C6H7ClN4O2 [C2/c] by r²SCAN+rVV10 → C 2p orbital occupancy per atom 2.6, VBM-referenced center of mass of the occupied C 2p partial DOS -5.72 eV, H 1s orbital occupancy per atom 0.7, VBM-referenced center of mass of the occupied H 1s partial DOS -5.41 eV, O 2p orbital occupancy per atom 4.4, VBM-referenced center of mass of the occupied O 2p partial DOS -3.63 eV